First-principles data

Within HSE06, the Si-site vacancy in the interface region of SiO$_2$ on a 4H-SiC(1$\bar{1}$00) substrate (4-fold C-coordinated site in 4H-SiC, 1.9 Å away from interface 1) (remark: one site in one model; the defect moves or rebonds away from this site; its rebonding leaves an atom further out short of a bond) is found to have a net spin polarization N↑ − N↓ in charge state +1 of 1 μ_B, a d(C–C), shortest across the vacancy in the +1 charge state of 1.55 angstrom and a maximum on-site spin moment from Hirshfeld partitioning, on C, charge state +1 of 0.45 μ_B.